crystal, method, result
HO–Si–S–Si(O)(O)–OCH3 dimers at +0.5% strain, "VASP (PBE, half hole)", O 1s CLS -0.40 eV; Si 2p binding energy shift of the right atom 3.62 eV
Si dimer terminated by Br on the left atom and OH on the right at a strain of +0.5%, "VASP (PBE, half hole)", O 1s CLS -0.27 eV; Si 2p binding energy shift of the left atom 0.60 eV
H3CO–Si(O)–O–Si(O)–Br dimers at +1% strain, "VASP (PBE, initial state)", O 1s CLS -0.50 eV; Si 2p binding energy shift of the left atom 0.68 eV; Si 2p binding energy shift of the right atom 1.11 eV
HO–Si–Si(O)–Br dimers at +1.5% strain, "VASP (PBE, half hole)", O 1s CLS -0.49 eV
F–Si–NH–Si(O)(O)–F dimer under −1% strain, "VASP (PBE, half hole)", O 1s CLS -0.54 eV; Si 2p binding energy shift of the left atom 1.82 eV
surface of H–Si–Si(CH₂)(O)–OCH₃ dimers strained by −0.5%, "Quantum ESPRESSO (PBE, equivalent core)", O 1s CLS 0.61 eV; Si 2p binding energy shift of the left atom 0.33 eV
dimerized H₃C-Si(O)(O)-O-Si-CH₃ surface subjected to +1% strain, "VASP (PBE, initial state)", O 1s CLS -0.41 eV; Si 2p binding energy shift of the left atom 1.41 eV; Si 2p binding energy shift of the right atom 0.42 eV
HS–Si–S–Si–OH surface dimer, "VASP (PBE, initial state)", O 1s CLS -0.14 eV; Si 2p binding energy shift of the left atom 0.97 eV
F–Si–CH2–Si(O)(O)–CN dimers at +1% strain, r²SCAN ΔSCF with a full core hole, O 1s CLS -0.58 eV; Si 2p binding energy shift of the right atom 2.93 eV
H2N–Si–NH–Si(O)(O)–CH3 dimers at +2% strain, "Quantum ESPRESSO (PBE, equivalent core)", O 1s CLS -0.25 eV; Si 2p binding energy shift of the right atom 3.21 eV
H₂N–Si–Si(O)–OCH₃ dimer-terminated surface, "VASP (PBE, half hole)", O 1s CLS -0.10 eV; Si 2p binding energy shift of the left atom 0.46 eV
H–Si(μ-S)Si–OCH₃ surface dimer (strain ε = −1%), "VASP (PBE, half hole)", O 1s CLS -0.19 eV; Si 2p binding energy shift of the left atom 0.51 eV